Task: estimate the DFT (PBE) result for a (100) slab of LiTiO2 (I4_1/amd, No. 141) (t_film = 8.1 Å).
Answer: DOS within ~0.2 eV of E_F 0.272 states/eV per atom

Task: estimate the DFT (LDA) result for a (110) slab of IrMn (P4/mmm, No. 123) (t_film = 3.7 Å).
Answer: DOS within ~0.2 eV of E_F 1.450 states/eV per atom, spin polarization P close to the Fermi level 12.93 % and largest on-site spin moment 2.967 μB

Task: estimate the DFT (PBEsol) result for HfTa3 (Cmmm).
Answer: DOS within ~0.2 eV of E_F 1.470 states/eV per atom

Q: What does PBE+SOC give for ordered Sn0.5Ge0.5 (F-43m, No. 216) (remark: doubtful)?
A: The DOS within ~0.2 eV of E_F is 0.041 states/eV per atom.

Task: estimate the WC result for a film with its surfaces parallel to the (110) planes of MgRh (~11 Å thick, outermost Rh replaced by Ni) (remark: doubtful).
Answer: DOS within ~0.2 eV of E_F 0.569 states/eV per atom

Q: What does PW91 give for a (110) slab of Li2PdIn (F-43m, No. 216) (t_film = 4.5 Å)?
A: The DOS within ~0.2 eV of E_F is 0.356 states/eV per atom.

Q: What does DFT (PBE) give for the (110) surface of tetragonal WSi2 (I4/mmm) (11.3 Å film)?
A: The DOS within ~0.2 eV of E_F is 0.467 states/eV per atom.

Task: estimate the WC result for B2 CoAl.
Answer: DOS within ~0.2 eV of E_F 0.448 states/eV per atom and mean Fermi velocity ⟨v_F⟩ 3.082 10⁵ m/s

Q: What does DFT (LDA) give for a (100) slab of Ta2W (Fmmm, No. 69) (t_film = 6.4 Å)?
A: The DOS within ~0.2 eV of E_F is 1.482 states/eV per atom.

Q: What does DFT (PBEsol) give for a (100) slab of LaIrGe3 (I4mm, No. 107) (t_film = 8.9 Å)?
A: The DOS within ~0.2 eV of E_F is 0.451 states/eV per atom.

Q: What does DFT (PBE) give for the (11-20) surface of AlB2-type ZrB2 (P6/mmm) (7.8 Å film) (remark: doubtful: the k-mesh, or the interpolation on it, may be too coarse)?
A: The DOS within ~0.2 eV of E_F is 0.424 states/eV per atom.

Q: What does DFT (PBEsol) give for a (100) slab of MnP-type NiGe (t_film = 8.0 Å)?
A: The DOS within ~0.2 eV of E_F is 0.565 states/eV per atom.

Task: estimate the DFT (PBEsol) result for a film with its surfaces parallel to the (100) planes of Hf2Pd (thickness t ≈ 8 Å).
Answer: DOS within ~0.2 eV of E_F 0.792 states/eV per atom

Q: What does DFT (PBE) give for ordered In0.2Ga0.8 (P4/nbm, No. 125)?
A: The DOS within ~0.2 eV of E_F is 0.390 states/eV per atom.

Q: What does WC give for a (010) slab of PtPdGe2 (Pmc2_1, No. 26) (t_film = 18.8 Å)?
A: The DOS within ~0.2 eV of E_F is 0.447 states/eV per atom.

Q: What does DFT (PBE) give for a (11-20) slab of CuAl3 (R-3m, No. 166) (t_film = 8.5 Å)?
A: The DOS within ~0.2 eV of E_F is 0.332 states/eV per atom.

Task: estimate the DFT (PBE) result for a (010) slab of ordered Hf0.5Ti0.5Si (P2_1/m, No. 11) (t_film = 5.6 Å).
Answer: DOS within ~0.2 eV of E_F 0.509 states/eV per atom

Q: What does DFT (PBE) give for the (100) surface of TiPtSi2 (Pmn21) (5.3 Å film)?
A: The DOS within ~0.2 eV of E_F is 0.903 states/eV per atom.

Q: What does DFT (PBE) give for a (0001) slab of karelianite (V2O3) (t_film = 9.6 Å)?
A: The DOS within ~0.2 eV of E_F is 0.517 states/eV per atom, the spin polarization P close to the Fermi level is 79.02 % and the largest on-site spin moment is 1.778 μB.

Q: What does r2SCAN+rVV10 give for a (10-10) slab of hcp Tc (P6_3/mmc, No. 194) (t_film = 11.8 Å)?
A: The DOS within ~0.2 eV of E_F is 0.896 states/eV per atom.

Task: estimate the DFT (r2SCAN) result for a (11-20) slab of InBAsBi (R3m, No. 160) (t_film = 6.2 Å) (remark: doubtful).
Answer: DOS within ~0.2 eV of E_F 0.190 states/eV per atom

Task: estimate the DFT (r2SCAN) result for a (11-20) slab of MoRu (P-6m2, No. 187) (t_film = 6.9 Å).
Answer: DOS within ~0.2 eV of E_F 1.136 states/eV per atom

Q: What does DFT (PBEsol) give for the (10-10) surface of Ni3Sn (P63/mmc) (9.1 Å film)?
A: The DOS within ~0.2 eV of E_F is 1.015 states/eV per atom.

Q: What does DFT (PBEsol) give for a (100) slab of ThSbTe (P4/nmm, No. 129) (t_film = 6.6 Å)?
A: The DOS within ~0.2 eV of E_F is 0.486 states/eV per atom.